Q: What does vdW-DF3-opt1 give for the (100) surface of MgZn2O3 [Pmn21] (9.7 Å film)?
A: The E_vac − E_CBM is 4.20 eV.

Task: estimate the SCAN result for the (100) facet of tetragonal KHBr2 [I4/mcm, #140] (film thickness 7.3 Å).
Answer: E_vac − E_CBM 1.80 eV

Q: What does PBEsol give for the (110) facet of orthorhombic GaAl2P3 (gallium aluminum phosphide) [C222_1, #20] (film thickness 15.5 Å)?
A: The E_vac − E_CBM is 4.68 eV.

Q: What does rev-vdW-DF2 give for the (11-20) surface of InGaP2 [P3m1] (6.0 Å film)?
A: The E_vac − E_CBM is 4.62 eV.

Task: estimate the r2SCAN+D3(BJ) result for a sheet of InSe2 [C2/m] (2 layers).
Answer: E_vac − E_CBM 5.12 eV

Task: estimate the PBEsol result for the (101) facet of tetragonal Tl2PtCl4Br2 [I4/mmm, #139] (film thickness 11.4 Å).
Answer: E_vac − E_CBM 5.19 eV

Task: estimate the TASK result for the (11-20) facet of rhombohedral RbIrTe2 (rubidium iridium telluride) [R-3m, #166] (film thickness 10.3 Å).
Answer: E_vac − E_CBM 2.36 eV

Q: What does vdW-DF3-opt1 give for the (001) facet of orthorhombic BiF2Cl [Cmcm, #63] (film thickness 14.3 Å)?
A: The E_vac − E_CBM is 4.92 eV.

Q: What does r2SCAN+rVV10 give for the (100) surface of AgZnAsO4 [I-4] (5.0 Å film)?
A: The E_vac − E_CBM is 3.97 eV.

Q: What does HSE06 give for the (010) surface of Ag2GeTe3 [Cmc21] (11.4 Å film)?
A: The E_vac − E_CBM is 4.39 eV.

Q: What does r2SCAN+D3(BJ) give for the (100) surface of MgCd2O3 [Cmc21] (10.5 Å film)?
A: The E_vac − E_CBM is 4.47 eV.

Task: estimate the r²SCAN result for the (001) facet of tetragonal CaMgGe (calcium magnesium germanide) [P4/nmm, #129] (film thickness 14.6 Å).
Answer: E_vac − E_CBM 1.74 eV

Task: estimate the HSE06 result for the (11-20) surface of Cs3RbK2Sb2 [P3m1] (6.1 Å film).
Answer: E_vac − E_CBM 1.53 eV

Task: estimate the PBEsol result for the (110) surface of Pb4SSe2Te [P4/mmm] (6.2 Å film).
Answer: E_vac − E_CBM 3.31 eV

Q: What does HSE06 give for the (001) surface of CdAs2 [P41212] (15.4 Å film)?
A: The E_vac − E_CBM is 3.14 eV.

Q: What does HSE06 give for the (010) surface of Pb3SnSe2Te2 [Cm] (11.0 Å film)?
A: The E_vac − E_CBM is 3.81 eV.